formula, symmetry, system, theory, remark, result
(2×2)-O_hcp/Ru(0001) at θ_O = 0.25, -, "C atom (bonded to 2 H and 2 C; one of 2 alike) of intact adsorbed BuNH2, areal coverage of 0.99 per square nanometer", r2SCAN on r2SCAN+rVV10 geometries, -, Bader charge of C (ground state) 0.02 e; range of the initial-state C 1s shifts over the like atoms (highest less lowest) 0.17 eV
RhAl, Pm-3m, "free-standing 0.63 nm thick (110) film, 3 atomic layers, with 8 N atoms/nm² adsorbed in an ordered layer on the top face", DFT (r2SCAN), "this method missed its lab check on elements' work functions; magnetic here, unlike the bulk, perhaps spuriously; the adsorbed layer is unstable against desorbing as molecules", work function (mean of the top and bottom faces) 5.40 eV
gas-phase reaction e + CCl2Br2 → CClBr2 + Cl⁺ + 2e, -, -, B2GP-PLYP-D3(BJ)//ωB97X-D3(BJ), this method's mean absolute error is over its lab check's limit, thermochemical threshold energy at 0 K 15.71 eV
gas-phase reaction Si(CH3)3(N(CH3)2) + Si(CH3)(OSiH3)3 → Si(CH3)4 + Si(OSiH3)3(N(CH3)2), -, second reactant: a molecular model of a methyl; surface modeled: a low-k organosilicate, ωB97M-V//ωB97X-D3(BJ), not checked against measurements, reaction enthalpy at 298 K -7.5 kJ/mol; Gibbs energy of reaction at 100 °C and 1 bar -4.0 kJ/mol; Gibbs energy of reaction at 200 °C and 1 bar -2.9 kJ/mol; Gibbs energy of reaction at 300 °C and 1 bar -1.7 kJ/mol; Gibbs energy of reaction at 400 °C and 1 bar -0.5 kJ/mol
gas-phase reaction Si(NHMe)(OMe)3 → SiH(OMe)3 + HN=CH2, -, -, ωB97M-V//PBE0-D3(BJ), not checked against measurements, reaction enthalpy at 298 K 182.3 kJ/mol; Gibbs energy of reaction at 298 K and 1 bar 133 kJ/mol; Gibbs energy of reaction at 500 K and 1 bar 99 kJ/mol; Gibbs energy of reaction at 700 K and 1 bar 66 kJ/mol
initially clean amorphous HfO2 after adsorption of 10.0 HF/nm², -, A = 1.20 nm² per surface cell, r2SCAN+rVV10, "a rebuilt layer, which a real surface needn't reach; from a provisional projection; one patch of a glass that a learned potential made", mean H-O ICOHP (added H bonded to 1 O) -9.11 eV; mean H-O bond order ICOBI (added H bonded to 1 O) 0.73
surface reaction RhCl(PF3)2(ads) → RhCl(PF3)(ads) + PF3(ads) on NH-covered Rh(111) (3.8 NH per nm²), -, lateral cell area: 1.57 nm², harmonic transition-state theory on RPBE//rev-vdW-DF2, "may be too fast, as any rise to the separated fragments isn't counted", "log10 of the reaction probability per collision from the gas (300 °C, if the layer doesn't block it) 0.0"
zinc oxide (ZnO), -, "interstitial N (N_{i}), +2 charge state, S = 1/2, symmetry close to Cs", PBEsol on HSE06 geometries, this charge is never the stable one, net spin on all the N atoms 0.60 electrons; net spin on all the O atoms 0.35 electrons; net spin on all the Zn atoms 0.05 electrons
monoclinic zirconia, "P21/c, no. 14", "Cl incorporated on the O sublattice (Cl_{O}), charge +1, on the O site with 3 Zr at 2.05 to 2.16 Å, atom: Zr with 6 O at 2.04 to 2.25 Å and 1 Cl at 2.63 Å, 2.6 Å from the defect", PBEsol ΔSCF on r2SCAN geometries, "such values missed their lab check, which had only other elements", core-level Zr 3d binding-energy shift (relative to the perfect crystal) 0.30 eV
a free-standing (001) film of 16 cation layers cut from rutile (P42/mnm) GeO2, -, bare, r2SCAN+rVV10, this method missed its lab check, "change from the bulk in the spacing between cation layers 7 and 8 (counted from the surface, mean of both faces) -1.1 %; change from the bulk in the spacing between cation layers 8 and 9 (counted from the surface, mean of both faces) 0.9 %"
CH3I on Mo(111), -, -, optB88-vdW//rev-vdW-DF2, the same calculation in rev-vdW-DF2 missed its lab check, "adsorption energy (negative if bound) -1.13 eV; formation energy (against CH4(g), HI(g) and H2(g)) -0.49 eV"
perovskite SrTiO3 with 4 Sr replaced by Ba in a supercell of 8 formula units, -, "one quasi-random cell, (001) film clamped to the lattice of SrMoO3, space group Cc", r2SCAN+rVV10, not checked against measurements; for one orientation of the dopants, calculated band gap 2.5 eV
CaCu5-type SrCu5, P6/mmm, "(11-20) top surface, current in that plane and perpendicular to [0001], single crystal with fully diffuse surfaces", r2SCAN + a Boltzmann size-effect model, not checked against measurements; its bulk resistivity comes from a calculation that missed its lab check, square-wire resistivity at 295 K (5 nm wide) 44.2 μΩ cm; square-wire resistivity at 295 K (10 nm wide) 28.9 μΩ cm; square-wire resistivity at 295 K (20 nm wide) 20.9 μΩ cm
gas-phase elimination of an atomic fluorine anion from IF2⁻ to leave IF, -, -, ωB97M-V//ωB97X-D3(BJ), not checked against measurements, dissociation energy at 0 K 2.74 eV
"(111)-oriented CoSi2 with a bare surface ending in the atomic planes Si, Co, Si", -, "surface Si atom (bonded to 3 Co and 2 Si, and to O of the adsorbate; level with the adsorbate-free surface's top heavy atom; one of 2 alike) beside intact adsorbed SO2, areal coverage of 0.91 per square nanometer", PBEsol ΔSCF on r2SCAN+rVV10 geometries, "its lab check passed, but had no case like this", "core-level Si 2p3/2 binding energy (from the Fermi level, calibrated to one measured line) 99.87 eV; core-level Si 2p3/2 binding-energy shift (relative to the substrate's own line) 0.30 eV"
wurtzite Al0.67Sc0.33N with Ga on 8.33% of the cation sites, -, "(0001) film at +1% biaxial strain, one quasi-random Al28Sc16Ga4N48 cell, uniform polarization reversal through the layered hexagonal structure", DFT-LDA, not checked against measurements, "switching barrier 138.9 meV per formula unit; energy of the reversed state relative to the start, with the dopants left in place 2.7 meV per formula unit"
"Cl⁻ formation from gaseous PdOCl by electron-induced ion-pair dissociation, leaving PdO⁺", -, -, PBE0-D3(BJ)//ωB97X-D3(BJ), not checked against measurements, thermochemical threshold energy at 0 K 8.45 eV
indium gallium zinc oxide (ZnInGaO4), "R3m, no. 160", "Zn vacancy, ordered structure, charge state -2, phonon-carrier scattering neglected, defect concentration 1×10²⁰ cm⁻³, directionally averaged", HSE06 (partly with r2SCAN force constants) + T-matrix and Boltzmann transport, "the same calculation in r2SCAN missed its lab check on dopants that give free carriers; the defect's scattering is probably a little low; the real, disordered material conducts heat much less well; probably a little high, from the phonon mesh; a lower structure may have been missed; this charge state may not be the stable one", reduction of the lattice thermal conductivity at 300 K 25 %; added thermal resistivity at 300 K 13 m K/kW
clean (110) facet of W, -, "reaction [CH3S]* + MoCl5 → Cl* + [CH3S]MoCl4* at a full inhibitor layer of methanethiol (bound by MeSH → CH3S* + ½ H2; 8.1 per nm²), slab cell with a surface area of 1.48 nm²", rev-vdW-DF2//r2SCAN+rVV10, "not checked against measurements; a lower path may exist; from a constrained structure, not a true saddle; the adsorbed precursor is ionized, so this holds only at about one per cell", activation barrier (from the adsorbed state) 2.72 eV
"crystalline SiO2 in the α-cristobalite form, (101) face, with 4.9 F atoms/nm²", -, "ligand transfer F* + SiHCl(CH3)2 → Cl* + SiHF(CH3)2, which hands Cl to a top Si atom (originally bonded to 3 O and 1 F), A = 1.63 nm² per surface cell", rev-vdW-DF2//r2SCAN+rVV10, r2SCAN+rVV10 missed its lab check on barriers, "activation barrier (from the adsorbed state) 1.78 eV; transition-state energy (relative to the separated reactants) 1.44 eV; reverse barrier (from the adsorbed products) 1.54 eV; overall barrier (largest rise from any state to a later one, desorption included) 1.78 eV"
gas-phase DEA channel MoCl2(NH2) + e⁻ → MoCl2⁻ + NH2, -, -, ωB97M-V//ωB97X-D3(BJ), not checked against measurements, thermochemical threshold energy at 0 K 1.28 eV
the gas-phase dissociative ionization e⁻ + Ga(tBu)3 → Ga(tBu)2⁺ + tBu + 2 e⁻, -, -, B2GP-PLYP-D3(BJ)//ωB97X-D3(BJ), not checked against measurements, thermochemical threshold energy at 0 K 8.08 eV
MeCHO adsorbed on bare TiN(100), -, "not dissociated, surface concentration 0.86E14 cm-2", r2SCAN+rVV10, -, shortest bond from adsorbate C to surface Ti 2.24 Å; shortest bond from adsorbate O to surface Ti 1.83 Å; largest change in C-O bond length on adsorption 0.230 Å; largest change in C-C bond length on adsorption 0.019 Å; largest change in C-H bond length on adsorption 0.013 Å
Si3N4/Al0.25Ga0.75N structure with polar interfaces, -, Si atom (bonded to 4 N at 1.65 to 1.77 Å; 3.1 Å from the defect's centre; 2.8 Å into the amorphous Si3N4 from the interface at the metal face (0001) of Al0.25Ga0.75N) at interstitial H (charge +1; 1.5 Å into the amorphous Si3N4 from the interface at the metal face (0001) of Al0.25Ga0.75N) in a stack, HSE06 ΔSCF, atoms' shifts narrowly missed their lab check; one small model of the interface; the frozen core made Si's shifts 12% too large in test molecules, core-level Si 2p binding-energy shift (relative to the mean line inside the amorphous Si3N4 without the defect) -0.35 eV